Calculated properties

## orthorhombic Ta3AlC (space group Cmcm)
HSE06, intrinsic part, bands filled at 300 K results
HSE06 SHC: -1032 ħ/e S/cm
collinear spin Hall conductivity from HSE06 with spins parallel to the spin current: 133 ħ/e S/cm

## orthorhombic NaPd2AuSi2 (space group Imma)
HSE06, intrinsic part, bands filled at 300 K results
HSE06 SHC: 44 ħ/e S/cm
collinear spin Hall conductivity from HSE06 with spins parallel to the spin current: 71 ħ/e S/cm

## BaSn3 (space group P63/mmc)
HSE06, intrinsic part, bands filled at 300 K results
HSE06 SHC: -19 ħ/e S/cm
collinear spin Hall conductivity from HSE06 with spins parallel to the spin current: 214 ħ/e S/cm

## θ-TaN
HSE06, intrinsic part, bands filled at 300 K results
HSE06 SHC: -159 ħ/e S/cm
collinear spin Hall conductivity from HSE06 with spins parallel to the spin current: 250 ħ/e S/cm

## tetragonal NbAs (space group I41md)
HSE06, intrinsic part, bands filled at 300 K results
HSE06 SHC: -152 ħ/e S/cm
collinear spin Hall conductivity from HSE06 with spins parallel to the spin current: 18 ħ/e S/cm